First-principles data

[transition-state theory on r²SCAN+rVV10 (no better than guessing on published processes)] bare Cu(111) vs. hydroxylated monoclinic ZrO2(-111) (4.5 bridging OH nm⁻²), initial uptake of tetrakis(dimethylamido)zirconium after the inhibitor (dimethylamino)trimethylsilane (100 Pa; a full layer wherever it stays), gas-phase precursor at a pressure of 10 Pa (remark: this method missed its lab check on sticking probabilities; first steps on ideal surfaces, not a film's selectivity; this approach missed its lab check on selectivity): log10 of the uptake rate on Cu(111) over that on ZrO2 (150 °C) = 45.6